Computed values

tetragonal SrPtAl₂Si [I4mm, No. 107] | PET-OMAD-S (machine-learned potential) | B_0 85 GPa
SrZn3Ga9 [C2/m] | PBEsol | B_0 57 GPa
MgRhCuSn [F-43m] | PBEsol | B_0 129 GPa
tetragonal CsRb₃Sr₄Sb₄ [I4mm, No. 107] | r²SCAN | B_0 16 GPa
Pd5Cu7 [C2/m] | PBEsol | B_0 182 GPa
rhombohedral LiFeHfTiO₆ [R3, No. 146] | HSE06 | B_0 150 GPa
WC-type ZrSe [P-6m2] | PET-OMAD-S (machine-learned potential) | B_0 120 GPa
monoclinic Y₃Zn₂Ga [C2/m, No. 12] | PBEsol | B_0 69 GPa
La2CoSiGe [Cm] | PET-OMat-S (machine-learned potential) | B_0 73 GPa
rhombohedral VTa₂NbC₄ [R3m, No. 160] | PET-MAD-S 1.6 (machine-learned potential) | B_0 237 GPa
tetragonal Zr₄FeCu₃ [P4/mmm, No. 123] | r²SCAN (remark: doubtful) | B_0 123 GPa
orthorhombic Sr₂Te₅Se [Cmm2, No. 35] | PBEsol | B_0 35 GPa
Ga2GeSe [I-42d] | PBEsol | B_0 59 GPa
HfZrNbN2 [R3m] | HSE06 | B_0 246 GPa
tetragonal BaSr₂LaIn₄ [I4/mmm, No. 139] | SevenNet-0 (machine-learned potential) | B_0 29 GPa
monoclinic ScGa₂AlO₆ [C2/c, No. 15] | PBEsol | B_0 175 GPa
tetragonal Li₂AgAsS₄ [I4̄2m, No. 121] | PBEsol | B_0 41 GPa
tetragonal Mg₂SnSiN₄ [I4̄2m, No. 121] | PET-OMAD-S+D3(BJ) (machine-learned potential) | B_0 158 GPa
tetragonal Ti₅MoSi₄ [P4/m, No. 83] | PET-OMat-S (machine-learned potential) | B_0 155 GPa
tetragonal Cs₃PtO₄ [I4/mmm, No. 139] | PBEsol | B_0 34 GPa
monoclinic Cu₂SiTe₃ [Cm, No. 8] | PET-MAD-S 1.6 (machine-learned potential) | B_0 56 GPa
orthorhombic Ti₃AlN [Cmcm, No. 63] | PBEsol | B_0 155 GPa
triclinic HfZr₄N [P1̄, No. 2] | PBEsol (remark: doubtful: it relaxed to a cell whose proportions differ from the given one's by over 8%) | B_0 123 GPa
tetragonal KMnCl₃ [P4/mbm, No. 127] | PBEsol (remark: not the ground state) | B_0 37 GPa
tetragonal MoRu₂Al [P4/mmm, No. 123] | PET-OMat-S (machine-learned potential) | B_0 239 GPa
monoclinic RbAgInCl₆ [C2, No. 5] | PET-OMat-S (machine-learned potential) | B_0 13 GPa
tetragonal CoPtNiCuAl₄ [I4mm, No. 107] | MACE-MPA-0 (machine-learned potential) | B_0 165 GPa
monoclinic Zr₂Ti₃Ni₂ [C2/m, No. 12] | PET-OMat-S (machine-learned potential) | B_0 115 GPa
tetragonal IrRh₂Pt [P4/mmm, No. 123] | PBEsol | B_0 315 GPa
monoclinic Sr₂CaCu₃O₆ [C2/m, No. 12] | SevenNet-0 (machine-learned potential) | B_0 112 GPa
tetragonal MgHgZn₂Se₄ [I4̄2m, No. 121] | PET-OMat-S+D3(BJ) (machine-learned potential) | B_0 55 GPa
cubic YScAgCu [F4̄3m, No. 216] | PBEsol | B_0 85 GPa